DFT results

| Compound | Theory | Chemisorption energy of the last oxygen atoms added [eV] | Integral adsorption energy per O atom [eV] |
|---|---|---|---|
| oxygen adsorbed on Ag(111) after dosing 100 L O2 at 300 K | PET-MAD (a learned potential) | -1.42 | -1.42 |
| oxygen on Ru(0001), after 300 L of O2 at 600 K | PET-MAD (a learned potential) | -2.10 | -3.11 |
| oxygen adsorbed on V(110) after dosing 300 L O2 at 250 K | r2SCAN (VASP) | -2.68 | -4.56 |
| chemisorbed O on 1 ML Ru/Pt(111) after dosing 300 L of O2 at 450 K | r2SCAN (VASP, hop ceiling: 10) | -2.17 | -2.76 |
| oxygen adsorbed on W(110) after dosing 10 L O2 at 300 K | r2SCAN (VASP) | -4.31 | -4.26 |